Task: estimate the DFT-r2SCAN result for tetragonal Hf2TiFe3 in P4/mmm, no. 123.
Answer: ε″ (interband, 0.5 eV) 35, ε″ (interband, 0.75 eV) 26, ε″ (interband, 1 eV) 24, ε″ (interband, 1.25 eV) 25, ε″ (interband, 1.5 eV) 25 and ε″ (interband, 2 eV) 22

Task: estimate the DFT-r2SCAN result for Sc4RhPd3 in P4/mmm.
Answer: ε″ (interband, 3 eV) 4.6 and ε″ (interband, 5 eV) 14

Task: estimate the DFT-r2SCAN result for tetragonal SrLaAgZn in P4mm, no. 99.
Answer: ε″ (interband, 0.5 eV) 86, ε″ (interband, 0.75 eV) 49, ε″ (interband, 1 eV) 35, ε″ (interband, 1.25 eV) 26, ε″ (interband, 1.5 eV) 19 and ε″ (interband, 2 eV) 11

Q: What does DFT-r2SCAN give for ScHf in P-6m2?
A: The ε″ (interband, 3 eV) is 16 and the ε″ (interband, 5 eV) is 6.4.

Task: estimate the DFT-r2SCAN result for hexagonal Laves phase ZrV2.
Answer: ε″ (interband, 3 eV) 18 and ε″ (interband, 5 eV) 9.6

Q: What does r²SCAN+rVV10 give for tetragonal Ba2PtAuN in P4/mmm, no. 123?
A: The ε″ (interband, 3 eV) is 3.2 and the ε″ (interband, 5 eV) is 5.6.

Task: estimate the DFT-r2SCAN result for orthorhombic Bi2MgO5 in Cmcm, no. 63.
Answer: ε″ (interband, 3 eV) 1.9 and ε″ (interband, 5 eV) 2.2

Task: estimate the DFT-r2SCAN result for Ni3Zn2Sb in P-3m1.
Answer: ε″ (interband, 0.5 eV) 39, ε″ (interband, 0.75 eV) 19, ε″ (interband, 1 eV) 9.0, ε″ (interband, 1.25 eV) 7.3, ε″ (interband, 1.5 eV) 8.4 and ε″ (interband, 2 eV) 15

Task: estimate the DFT-r2SCAN result for TiVRuSn in F-43m.
Answer: ε″ (interband, 3 eV) 31 and ε″ (interband, 5 eV) 11

Task: estimate the DFT-r2SCAN result for tetragonal ZrRhPtGa in I-4m2, no. 119.
Answer: ε″ (interband, 3 eV) 21 and ε″ (interband, 5 eV) 14

Task: estimate the DFT-r2SCAN result for cubic Ti4CN3 in Pm-3m, no. 221.
Answer: ε″ (interband, 0.5 eV) 33, ε″ (interband, 0.75 eV) 13, ε″ (interband, 1 eV) 9.2, ε″ (interband, 1.25 eV) 5.8, ε″ (interband, 1.5 eV) 4.9 and ε″ (interband, 2 eV) 4.0

Task: estimate the DFT-r2SCAN result for hexagonal TaPtCu in P-6m2, no. 187.
Answer: ε″ (interband, 3 eV) 28 and ε″ (interband, 5 eV) 9.7

Q: What does DFT-r2SCAN give for orthorhombic Ca2Au in Pnma, no. 62?
A: The ε″ (interband, 3 eV) is 2.4 and the ε″ (interband, 5 eV) is 5.2.

Task: estimate the DFT-r2SCAN result for Sr2MgAg2Zn in Ibam.
Answer: ε″ (interband, 0.5 eV) 70, ε″ (interband, 0.75 eV) 33, ε″ (interband, 1 eV) 30, ε″ (interband, 1.25 eV) 19, ε″ (interband, 1.5 eV) 18 and ε″ (interband, 2 eV) 12

Q: What does DFT-r2SCAN give for Mg2Ni in I4/mcm?
A: The ε″ (interband, 3 eV) is 14 and the ε″ (interband, 5 eV) is 2.9.

Task: estimate the DFT-r2SCAN result for tetragonal ScZr2AlN in P4/mmm, no. 123.
Answer: ε″ (interband, 0.5 eV) 20, ε″ (interband, 0.75 eV) 21, ε″ (interband, 1 eV) 22, ε″ (interband, 1.25 eV) 16, ε″ (interband, 1.5 eV) 13 and ε″ (interband, 2 eV) 17

Task: estimate the DFT-r2SCAN result for tetragonal HfTa4Fe5 in P4/mmm, no. 123.
Answer: ε″ (interband, 0.5 eV) 38, ε″ (interband, 0.75 eV) 20, ε″ (interband, 1 eV) 21, ε″ (interband, 1.25 eV) 24, ε″ (interband, 1.5 eV) 25 and ε″ (interband, 2 eV) 25

Q: What does DFT-r2SCAN give for Rh3PtGe4 in Pm?
A: The ε″ (interband, 0.5 eV) is 12, the ε″ (interband, 0.75 eV) is 11, the ε″ (interband, 1 eV) is 11, the ε″ (interband, 1.25 eV) is 13, the ε″ (interband, 1.5 eV) is 14 and the ε″ (interband, 2 eV) is 21.

Q: What does DFT-r2SCAN give for orthorhombic Y4RhS3 in Cmmm, no. 65?
A: The ε″ (interband, 3 eV) is 7.0 and the ε″ (interband, 5 eV) is 7.3.

Task: estimate the DFT-r2SCAN result for La2In3Sn3 in Pmmm.
Answer: ε″ (interband, 0.5 eV) 93, ε″ (interband, 0.75 eV) 57, ε″ (interband, 1 eV) 41, ε″ (interband, 1.25 eV) 33, ε″ (interband, 1.5 eV) 29 and ε″ (interband, 2 eV) 19

Task: estimate the r²SCAN+U+rVV10 result for tetragonal Rb2CrCl4 in I4/mmm, no. 139.
Answer: ε″ (interband, 3 eV) 0.06 and ε″ (interband, 5 eV) 0.51

Q: What does DFT-r2SCAN give for orthorhombic Th2Zn2In in Cmmm, no. 65?
A: The ε″ (interband, 3 eV) is 10 and the ε″ (interband, 5 eV) is 6.9.

Task: estimate the DFT-r2SCAN result for orthorhombic Zr2Ag2Al in Cmmm, no. 65.
Answer: ε″ (interband, 3 eV) 13 and ε″ (interband, 5 eV) 7.3

Q: What does DFT-r2SCAN give for MgAg4Sn in Cmmm?
A: The ε″ (interband, 0.5 eV) is 42, the ε″ (interband, 0.75 eV) is 28, the ε″ (interband, 1 eV) is 21, the ε″ (interband, 1.25 eV) is 19, the ε″ (interband, 1.5 eV) is 20 and the ε″ (interband, 2 eV) is 18.